Within GGA-PBEsol, IrSi₄Ti₃ in No. 6 (-0.5% biaxial strain parallel to (001)) is found to have a theoretical band gap of 0.0 eV.
BN in P-6m2 (+3% biaxial strain in the (0001) plane, other dimensions held) was studied in GFN1-xTB (tight binding), where its energy relative to the unstrained cell equals 51.20 meV/atom and its mean in-plane stress, positive in tension equals 27.45 GPa.
A 2D slab of NbS₂ was studied in DFT-LDA, where its work function equals 6.4 eV.
Within GGA-PBEsol, ordered Ga₀.₅Al₀.₅Sb in No. 160 (+1% biaxial strain parallel to (0001)) is found to have a strain normal to the (0001) plane of -0.521 %.